DFT results

Calculations on the reaction Si-H* + Hf(NEtMe)4 → Si-NEtMe* + HfH(NEtMe)3 (ligand's swap with surface hydrogen) on Si(100) (2×1) surface with two H per dimer, one on each dimer atom (1.18 nm² supercell) with ωB97M-V//r2SCAN+rVV10 (remark: not checked against measurements) yield an overall barrier (largest rise from any state to a later one, desorption included) of 1.32 eV.
With r2SCAN ΔSCF on r2SCAN+rVV10 geometries, we obtain for a C atom (in C4H8O; bonded to 2 H and 2 C; one of 2 alike) of reacted butanal (turned into C4H9O2 (with OH from the slab, on Ti)) on fully oxygen-covered TiN(111), with the O adatoms extending the N sublattice and a third of them carrying H (coverage 1.08 × 10¹⁴ cm⁻²) (remark: its lab check passed, but had no case like this; an idealized termination; other products may be lower; the hole is probably overscreened in this small cell) a core-level C 1s binding energy (from the Fermi level, calibrated to one measured line) of 285.03 eV.